Cd4SSe2Te (space group Pmm2) by r2SCAN0 -> computed Eg^dir 2.296 eV
PdAu2AgIn (space group P3m1), lattice fixed to that of CoAu2AgIn by TM -> density of states within about 0.2 eV of the Fermi energy 0.337 states/eV per atom
TiPtGe (space group P-6m2) by r2SCAN -> computed energy band gap 0.00 eV
SmTlSe2 (space group R-3m) by PBEsol -> average volume per atom 28.8 Å3/atom